DFT results

We ran ωB97M-V/SMD//B3LYP-D4 on the aqueous cleavage of the Si-Ge bond of Si(OSiH3)(GeH3)2-GeH3 (a cluster model of SiGe under its native oxide) by HF (3 further explicit waters, etchant at 1 mol/L, associative path) (remark: this method missed its lab check; ωB97M-V's barriers for Ge and SiGe are far above those from measured etch rates) and found that its Gibbs energy barrier at 25 °C (largest rise from the reactants or any minimum reached first) is 75.6 kJ/mol, its log10 of the Eyring rate per bond in s⁻¹ (25 °C, 1 mol/L of etchant) is -0.5 and its log10 of the second-order Eyring rate constant per bond in L mol⁻¹ s⁻¹ (25 °C, dilute limit) is -0.5.
When the SiF$_{2}$/W(110) adsorption system is calculated with r2SCAN+rVV10//rev-vdW-DF2 (remark: the same calculation in rev-vdW-DF2 missed its lab check on binding energies), the harmonic free energy of adsorption at 10 Pa (200 °C) is -1.77 eV, the harmonic free energy of adsorption at 10 Pa (300 °C) is -1.51 eV and the harmonic free energy of adsorption at 10 Pa (400 °C) is -1.26 eV.
We ran r2SCAN-D4//ωB97X-D3(BJ) on dissociative electron ionisation of an isolated LuF molecule (products: Lu, F⁺, 2 e⁻) (remark: not checked against measurements; includes a large, rough spin-orbit shift; an atom's spin-orbit lowering may be too small) and found that its thermochemical threshold energy at 0 K is 24.74 eV.
When Ia-3 In$_{2}$O$_{3}$ with 9.5×10²⁰ La atoms/cm³ occupying 3.12% of the In positions (periodic array of neutral dopants, site beside 6 O, at the undoped r2SCAN lattice, site symmetry 2, no spin-orbit coupling) is calculated with LAK on r2SCAN geometries (remark: not checked against measurements; another form is close in energy, and other methods may prefer it), the number of free carriers per dopant in the host's bands is 0.00.
We ran r2SCAN+rVV10 on the etch step (*O)3Si(OH) + COF2(g) → (*O)3SiF + COF(OH)(g) (COF2 replacing OH) on a-SiO$_{2}$ with 4.1 OH/nm² (at a site where one Si atom starts bonded to O at 1.59, O at 1.61, O at 1.64, O at 1.65 Å, 1.45 nm² cell) (remark: not checked against measurements; one patch of a glass that a learned potential made; one site of one small amorphous model; the surface is metastable, as it has a lower form) and found that its adsorption energy before reaction (negative if bound) is -0.52 eV, its reaction energy (from the separated reactants to the separated products) is -0.72 eV, its reaction energy (from the separated reactants to the adsorbed products, before desorption) is -1.13 eV and its desorption energy of the gaseous product is 0.41 eV.
We ran PBE0-D3(BJ)/SMD//B3LYP-D4 with no outer waters on the aqueous conversion of [NiCl2(H2O)4] (octahedral, triplet) to [NiCl2(H2O)3] (square pyramidal, triplet) (balanced by liquid water) (remark: not checked against measurements) and found that its standard Gibbs energy change at 25 °C is 12.5 kJ/mol.
We ran r2SCAN+rVV10 on non-polar orthorhombic (Pbcn) Hf0.5Zr0.5O2 with Sc on 6.25% of the cation sites, compensating vacancies on 1.56% of the O sites and uncompensated vacancies on 1.56% of the O sites (stress-free, one quasi-random Hf15Zr15Sc2O62 cell) (remark: an electronic state is unsure) and found that its volume per cation site is 36.41 Å³.
We ran DFT-HSE06 on antimony substituting for gallium in gallium nitride (in its lowest form at each charge) (remark: not checked against measurements) and found that its lowest principal value of the elastic dipole (positive if it expands the crystal) (charge +2, Fermi level at the valence band top) is 5.5 eV, its middle principal value of the elastic dipole (positive if it expands the crystal) (charge +2, Fermi level at the valence band top) is 11.2 eV and its highest principal value of the elastic dipole (positive if it expands the crystal) (charge +2, Fermi level at the valence band top) is 11.2 eV.
We ran PBE0-D3(BJ)//ωB97X-D3(BJ) on the gas-phase proton-transfer reaction CrO$_{2}$Cl$_{2}$ + HCOOH → CrO$_{2}$(HCOO)Cl + HCl (remark: the same calculation in ωB97M-V missed its lab check on activation energies) and found that its activation enthalpy at 298 K (from separated reactants, singlet path) is 54.2 kJ/mol.
We ran optB88-vdW//r2SCAN+rVV10 on the reaction O-H* + Hf(NO3)4 → O-Hf(NO3)3* + HNO3 on a-Ta$_{2}$O$_{5}$ (4.7 OH/nm²) (1.27 nm² cell) (remark: not checked against measurements; one patch of a glass that a learned potential made; the slab has a lower form) and found that its reaction energy (from the separated reactants to the adsorbed products) is -1.26 eV, its reaction energy (from the separated reactants to the separated products) is -1.02 eV and its desorption energy of the gaseous product is 0.25 eV.
When the Ir(C$_{2}$H$_{5}$)(CO)$_{3}$/Ir(111) adsorption system is calculated with rev-vdW-DF2 (remark: a ligand is bound by another atom than usual; some starts fell apart, so it may be short-lived), the shortest bond from adsorbate Ir to surface Ir is 2.54 Å, the shortest bond from adsorbate C to surface Ir is 1.96 Å, the longest Ir-C bond length within the adsorbate is 2.10 Å, the C-C bond length within the adsorbate is 1.52 Å, the longest C-O bond length within the adsorbate is 1.26 Å and the Ir-O bond length within the adsorbate is 2.20 Å.
We ran ωB97M-V without VV10//ωB97X-D3(BJ) on gaseous TaF5 (name: tantalum pentafluoride) and found that its dipole moment is 0.00 D.
When the reaction Ru(acac)2(CO)2* → Ru(acac)2(CO)* + CO* on Ru(0001) precovered with 1.9 acac per nm² (1.59 nm² cell, acac: acetylacetonate) is calculated with optB88-vdW//rev-vdW-DF2 (remark: the same calculation in rev-vdW-DF2 missed its lab check on clean surfaces' barriers; the saddle has no imaginary mode on a rigid slab; it binds differently on the clean surface), the energy of the transition state less that on the clean surface, both relative to the gas is 0.89 eV.
We ran DFT-r2SCAN on Ga-site-doped GaAs (F-43m) with 6.9×10²⁰ Zn atoms per cm³ (3.12% of that sublattice) (periodic array of neutral dopants, at the undoped r2SCAN lattice, no spin-orbit coupling) (remark: not checked against measurements) and found that its band velocity relative to the undoped band's (corrected for the array's band folding, at the Fermi surface) is 0.99, its spectral weight kept by the unfolded band (at the Fermi surface) is 96 %, its share of the band on Zn (at the Fermi surface) is 2.2 % and its share of the band on the replaced atom before doping (at the Fermi surface) is 0.9 %.
We ran DFT-r2SCAN on an O atom (bonded to 2 Ga and 1 Zn; 3.37 Å from the defect) at an O vacancy holding one H (charge -1; as H on metal; the missing O was bonded to 1 In and 3 Zn; nearest metals Zn at 1.7 Å, Zn at 1.9 Å, Zn at 2.6 Å, In at 3.1 Å and Ga at 3.3 Å) in amorphous form of InGaZnO$_{4}$ (remark: such values missed their lab check; a learned potential made the glass; metals trap two of the electrons, and in HSE06 such forms are almost never as stable as charge +1) and found that its quadrupole coupling C_Q of ¹⁷O is 4.81 MHz and its field-gradient asymmetry η is 0.11.
We ran r2SCAN+rVV10 on thiophene adsorbed on fluorinated monoclinic HfO2(-111), with 18.3 F per nm² (coverage 0.76 per nm², intact) (remark: the surface is metastable, as it has a lower form; a bond of the surface opens) and found that its net Bader charge on the adsorbate is 0.10 e and its vacuum level shift on adsorption is -0.29 eV.
When nitrogen substituting for oxygen paired with an oxygen monovacancy in cubic scandium oxide (space group Ia$\bar{3}$) (charge -1) is calculated with DFT-r2SCAN (remark: such values missed their lab check), the initial-state O 1s binding-energy shift from the perfect crystal (one atom 4.0 Å from the defect's centre) is -0.10 eV, the initial-state O 1s binding-energy shift from the perfect crystal (one atom 4.1 Å from the defect's centre) is -0.29 eV and the initial-state O 1s binding-energy shift from the perfect crystal (one atom 4.2 Å from the defect's centre) is -0.17 eV.
When one He atom in amorphous Si$_{2}$N$_{2}$O network (at one cell's bottleneck, in a ring of 6 Si, 5 N and 1 O atoms, centred 1.97 Å from the nearest atom of the undisturbed glass, closest contact He to O 2.09 Å) is calculated with PBE0-D3(BJ) on r2SCAN+rVV10 geometries (remark: not checked against measurements; a learned potential made the glass), the barrier to permeation (highest point of the easiest path through the glass, relative to the free gas) is 0.68 eV and the barrier to diffusion (highest point of the easiest path through the glass, relative to the lowest site) is 0.74 eV.
When H_Se substitutional impurity in unsupported 2D penta-PdSe$_{2}$ is calculated with r2SCAN+rVV10 (remark: not checked against measurements), the formation energy when neutral (from H2 gas and solid Se) is 2.22 eV.
When Ti3O5 (space group C2/m) is calculated with rev-vdW-DF2, the shortest O-O distance is 2.625 Å, the shortest O-Ti distance is 1.879 Å and the shortest Ti-Ti distance is 2.676 Å.
We ran DFT-PBEsol on the band of the As-H stretch of AsH2 bonded to Ge (the higher in wavenumber of 2 such; one mode per cell) at the reacting site after the step AsH3(g) → AsH2* + H* (at neighbouring atoms of two dimers in one row (bare Ge and bare Ge)) on clean Si(001)-2×1 (2.4 nm² cell) (remark: not checked against measurements; the product may have lower forms) and found that its infrared intensity (per cell, field normal to the surface) is 2.1 km/mol.
When the reaction HfCp2Cl2 → Hf(C5H5)2Cl* + Cl* (HfCp2Cl2 = dichlorobis(cyclopentadienyl)hafnium) on clean C54-TiSi$_{2}$(001) (1.57 nm² cell) is calculated with rev-vdW-DF2//r2SCAN+rVV10 (remark: not checked against measurements; the slab has a lower form), the reaction energy (from the separated reactants to the adsorbed products) is -1.81 eV.
When (Al, F) co-doped rutile TiO$_{2}$ with 1 Al replacing Ti and 1 F replacing O in 8 formula units (lowest arrangement found, (001) film at +2% biaxial strain, space group Cm, the ideal rutile cell's axes a ≤ b) is calculated with r2SCAN+rVV10 (remark: not checked against measurements), the lattice constant a is 4.662 Å, the lattice constant b is 4.662 Å, the lattice constant c is 2.909 Å, the volume per formula unit is 31.62 Å³ and the largest deviation of a cell angle from 90° is 0.9 degrees.
When Mo(s) formation from MoF$_{6}$(g) and 3 CH$_{3}$CH(CH$_{3}$)OH(g) with 3 CH$_{3}$C(CH$_{3}$)O(g) and 6 HF(g) as by-products is calculated with CCSD(T) with measured sublimation enthalpies, the reaction enthalpy at 298 K is 0.79 eV.